Computed values

SiBr3N(CH3)2/C54-TiSi2(131) (Si/Ti-terminated, axis convention a < b < c) by rev-vdW-DF2 (remark: some starts fell apart, so it may be short-lived) -> shortest bond from adsorbate Br to surface Ti 2.75 Å, C-N bond length within the adsorbate 1.47 Å, N-Si bond length within the adsorbate 1.69 Å, longest Si-Br bond length within the adsorbate 2.30 Å